DFT results

r²SCAN+rVV10 run on OH on α-cristobalite SiO2 (101) with 4.9 Cl per square nanometre, coverage 0.61 per nm², intact (remark: at best metastable, as a reacted form is lower in r2SCAN+rVV10) finished: surface deformation energy = 1.31 eV, deformation energy of the adsorbate = 0.00 eV, interaction energy of the deformed adsorbate and surface = -1.75 eV, dispersion component of the adsorption energy from the nonlocal correlation functional = -0.11 eV, change in zero-point energy upon adsorption = 0.15 eV, highest harmonic ν̃ of the adsorbate = 3698 cm⁻¹
r²SCAN+rVV10 run on SiH2(NEt2)2 adsorbed on bare hexagonal La2O3(0001), coverage 0.62 per nm², intact finished: surface deformation energy = 0.50 eV, deformation energy of the adsorbate = 1.91 eV, interaction energy of the deformed adsorbate and surface = -4.35 eV, dispersion component of the adsorption energy from the nonlocal correlation functional = -0.82 eV
r²SCAN+rVV10 run on O3 adsorbed on bare Ge(111), with adatoms and rest atoms (2×2), coverage 0.60 per nm², intact (remark: at best metastable, as a reacted form is lower in r2SCAN+rVV10; a bond of the surface opens) finished: surface deformation energy = 1.45 eV, deformation energy of the adsorbate = 1.43 eV, interaction energy of the deformed adsorbate and surface = -5.80 eV, dispersion component of the adsorption energy from the nonlocal correlation functional = -0.18 eV, change in zero-point energy upon adsorption = 0.03 eV, highest harmonic ν̃ of the adsorbate = 842 cm⁻¹
r²SCAN+rVV10 run on N2 adsorbed on Si(111)-(1×1)-Cl with monolayer Cl termination of the top Si atoms, coverage 0.87 per nm², intact finished: surface deformation energy = 0.00 eV, deformation energy of the adsorbate = 0.00 eV, interaction energy of the deformed adsorbate and surface = -0.08 eV, dispersion component of the adsorption energy from the nonlocal correlation functional = -0.06 eV, change in zero-point energy upon adsorption = 0.01 eV, highest harmonic ν̃ of the adsorbate = 2426 cm⁻¹
r²SCAN+rVV10 run on CO adsorbed on bare RuO2(110), coverage 0.85 per nm², intact (remark: the slab's magnetism is unchecked; the slab's magnetism is probably much exaggerated) finished: surface deformation energy = 0.50 eV, deformation energy of the adsorbate = 0.01 eV, interaction energy of the deformed adsorbate and surface = -2.23 eV, dispersion component of the adsorption energy from the nonlocal correlation functional = -0.16 eV, change in zero-point energy upon adsorption = 0.09 eV, highest harmonic ν̃ of the adsorbate = 2067 cm⁻¹
r²SCAN+rVV10 run on W(NtBu)2(NMe2)2 adsorbed on bare Pd(111), coverage 0.61 per nm², intact finished: surface deformation energy = 0.31 eV, deformation energy of the adsorbate = 1.52 eV, interaction energy of the deformed adsorbate and surface = -5.22 eV, dispersion component of the adsorption energy from the nonlocal correlation functional = -1.54 eV
r²SCAN+rVV10 run on nitrogen adatom on the clean ZrN (100) surface, coverage 0.73 per nm² finished: surface deformation energy = 2.04 eV, interaction energy of the deformed adsorbate and surface = -6.58 eV, dispersion component of the adsorption energy from the nonlocal correlation functional = -0.04 eV, change in zero-point energy upon adsorption = 0.09 eV, highest harmonic ν̃ of the adsorbate = 608 cm⁻¹
r²SCAN+rVV10 run on SiMe3(NMe2) adsorbed on β-Si3N4(10-10) with 4.5 NH2 and 4.5 NH per nm², coverage 0.76 per nm², intact finished: surface deformation energy = 0.04 eV, deformation energy of the adsorbate = 0.01 eV, interaction energy of the deformed adsorbate and surface = -0.75 eV, dispersion component of the adsorption energy from the nonlocal correlation functional = -0.44 eV